Computed values

crystal, system, theory, remark, result
α-cristobalite SiO2(101) with 4.9 single silanols per nm², "C atom (in C6H17HfN2O; bonded to 3 H and N; 3.1 Å above the adsorbate-free surface's top heavy atom) of the adsorbed product of the step O-Hf(NEtMe)3* + H2O → O-Hf(NEtMe)2(OH)* + HNEtMe (earlier: Hf(NEtMe)4 binds at O-H and loses NEtMe as HNEtMe), coverage 0.61 per nm²", HSE06 ΔSCF on r2SCAN+rVV10 geometries, "its lab check passed, but had no case like this; the product may have lower forms", BE(C 1s) relative to E_vac of the surface prior to adsorption (single-line experimental calibration) 291.09 eV
"Ru(0001), with a quarter layer of O in hcp hollows (2×2)", "C atom (bonded to 2 O and C) of intact adsorbed acetic acid, coverage 0.99 per nm²", PBEsol ΔSCF on r2SCAN+rVV10 geometries, -, C 1s core-level binding energy relative to E_F (calibrated against one experimental peak) 287.58 eV